DFT results

compound & space group & case & theory & remark & result \\
\hline
CoPt$_3$Si$_8$ & #221 & - & hybrid DFT (HSE06) & - & electronic DOS in a window of about ±0.4 eV centered on the Fermi energy 0.135 states/eV per atom \\
Pd4S & P-421c & - & r2SCAN+SOC & - & electronic DOS in a window of about ±0.4 eV centered on the Fermi energy 0.577 states/eV per atom \\
ZrTa$_2$Rh$_9$ & #164 & under uniaxial strain of -1% in the [11$\bar{2}$0] direction & r2SCAN+SOC & - & electronic DOS in a window of about ±0.4 eV centered on the Fermi energy 0.630 states/eV per atom \\
ordered Ir$_2$NiAl$_{0.5}$In$_{2.5}$ & #139 & - & WC & - & electronic DOS in a window of about ±0.4 eV centered on the Fermi energy 0.353 states/eV per atom \\
V5Mo & P2/m & - & r2SCAN+rVV10 & - & electronic DOS in a window of about ±0.4 eV centered on the Fermi energy 1.309 states/eV per atom \\
VFe$_5$ & #10 & - & DFT (PBEsol) & doubtful & electronic DOS in a window of about ±0.4 eV centered on the Fermi energy 0.777 states/eV per atom; spin polarization near E$_F$ 14.30 %; maximum phonon frequency at Γ (simulation cell) 324.9 cm^-1; highest spin magnetic moment among all atomic sites 2.343 μ_B \\
MnBeGeSiAs$_4$ & #82 & - & DFT (PBEsol) & - & electronic DOS in a window of about ±0.4 eV centered on the Fermi energy 0.221 states/eV per atom; spin polarization near E$_F$ -12.47 %; highest spin magnetic moment among all atomic sites 3.864 μ_B; mixing energy relative to Be$_2$GeSiAs$_4$ and Mn$_2$GeSiAs$_4$ in the I$\bar{4}$ structure 20.69 meV per atom \\
BaMgPdZn & #8 & - & BEEF-vdW & - & electronic DOS in a window of about ±0.4 eV centered on the Fermi energy 0.560 states/eV per atom \\
VMo$_2$Co$_9$ & #164 & - & r2SCAN+rVV10 & - & electronic DOS in a window of about ±0.4 eV centered on the Fermi energy 0.840 states/eV per atom; mixing energy relative to VCo$_3$ and MoCo$_3$ in the Pm$\bar{3}$m structure 15.85 meV per atom \\
ordered Zr$_{0.25}$Ti$_{0.75}$Te$_2$ & #166 & under uniaxial strain of -1% in the [1$\bar{1}$00] direction & r2SCAN+D3(BJ) & - & electronic DOS in a window of about ±0.4 eV centered on the Fermi energy 0.389 states/eV per atom; E$_{strained}$ − E$_{unstrained}$ 0.492 meV per atom; uniaxial stress (+ tensile, − compressive) -0.606 GPa \\
Co3NiSi8 & Pm-3m & +3% biaxial strain in the (110) plane & hybrid DFT (HSE06) & - & electronic DOS in a window of about ±0.4 eV centered on the Fermi energy 0.243 states/eV per atom; E$_{strained}$ − E$_{unstrained}$ 17.09 meV per atom; mean biaxial stress (tension positive) 7.357 GPa \\
LaAl$_3$C$_3$ & #194 & - & PBEsol+SOC & - & electronic DOS in a window of about ±0.4 eV centered on the Fermi energy 0.241 states/eV per atom \\